Task: estimate the HSE06+D3(BJ) result for monoclinic C5H8F4N2O (C2/c) (ε_biax = +1.5% in the (001) plane).
Answer: theoretical minimum vertical band gap 6.426 eV

Q: What does HSE06 give for orthorhombic PbTiO3 (lead titanate) (Amm2)?
A: The theoretical minimum vertical band gap is 3.588 eV.

Task: estimate the BLYP result for tetragonal thallium monosulfide (I4/mcm).
Answer: theoretical minimum vertical band gap 1.222 eV
In the lab, TlS (TlS II, α-NaFeO2 type, R-3m) shows an optical gap of 1.0 eV (298 K, metastable high-pressure phase, measured at ambient pressure; approximate, ±0.1 eV, optical absorption).

Q: What does GW (G0W0@PBEsol) give for trigonal ScGe2BiTe5 (P3m1) ((0001) plane strained biaxially by -3%, remaining dimensions unchanged)?
A: The theoretical minimum vertical band gap is 0.744 eV.

Q: What does GW (G0W0@r2SCAN) give for monoclinic Ga2B3N5 (Cm)?
A: The theoretical minimum vertical band gap is 5.177 eV.

Q: What does r2SCAN give for trigonal Sr3Ga3Si2SbO14 (P321)?
A: The theoretical minimum vertical band gap is 4.417 eV.

Q: What does r2SCAN give for monoclinic ordered Mg0.25Zn0.75Se (C2/m) (in the MgCd3Se4 lattice)?
A: The theoretical minimum vertical band gap is 1.471 eV.

Q: What does HSE06 give for hexagonal sodium calcium lutetium hydride NaCaLuH6 (P-6) (ε_biax = +1.6% in the (11-20) plane)?
A: The theoretical minimum vertical band gap is 4.737 eV, the E(ε) − E(0) is 1.826 meV/atom and the average of the two in-plane principal stresses (tension taken as positive) is 1.833 GPa.